VSi2 (P6222), interstitial O, most stable site, O next to 2 Si and 2 V
functional: r2SCAN
lowest of the three local vibrational mode energies of O (host atoms fixed): 62 meV
O LVM energy (middle of 3 modes, fixed host): 72 meV
highest vibrational mode energy ħω of O (host atoms fixed): 84 meV